| formula | symmetry | system | theory | remark | Fermi contact term for ⁶⁹Ga [MHz] | b(⁶⁹Ga) (axial hf term, A∥ = a + 2b) [MHz] |
|---|---|---|---|---|---|---|
| wurtzite GaN | P63mc | As on N's site next to Be on Ga's site, charge 0, spin 1/2, about Cs symmetry, nucleus: Ga with 3 N at 1.92 to 1.93 Å and 1 As at 2.30 Å, 2.3 Å from the atom with the most spin | DD-PBE0 on HSE06 geometries | the isotropic part lacks core polarization | -36.6 | 5.09 |
| β-Ga<sub>2</sub>O<sub>3</sub> | - | Sn<sub>Ga</sub>-Zn<sub>Ga</sub>, charge +1, spin 1/2, on the Ga site with 4 O at a mean 1.84 Å and the Ga site with 6 O at a mean 2.00 Å, about Cs symmetry, nucleus: Ga with 6 O at 1.88 to 2.10 Å, 4.36 Å from the atom with the most spin, mean of 2 alike | r2SCAN on HSE06 geometries | the isotropic part lacks core polarization; in a test radical the isotropic part was over 25% off the all-electron value | -7.29 | 0.61 |